Calculated properties

Task: estimate the r²SCAN+rVV10 result for HfRhTe4 (P2/m, #10).
Answer: Bader partial charge averaged over Rh sites -0.13 e, Bader partial charge averaged over Hf sites 1.76 e and Bader partial charge averaged over Te sites -0.41 e

Q: What does r2SCAN meta-GGA give for Ag8Au2Zn3 (P-1, #2)?
A: The Bader partial charge averaged over Ag sites is -0.02 e, the Bader partial charge averaged over Au sites is -0.40 e and the Bader partial charge averaged over Zn sites is 0.32 e.

Task: estimate the r2SCAN meta-GGA result for Ba5GaZn4 (P4/mmm, #123).
Answer: Bader partial charge averaged over Ba sites 1.05 e, Bader partial charge averaged over Zn sites -1.02 e and Bader partial charge averaged over Ga sites -1.19 e

Task: estimate the r²SCAN+U result for MgMnV4O12 (C2).
Answer: Bader partial charge averaged over Mg sites 1.78 e, Bader partial charge averaged over Mn sites 1.67 e, Bader partial charge averaged over V sites 2.28 e and Bader partial charge averaged over O sites -1.05 e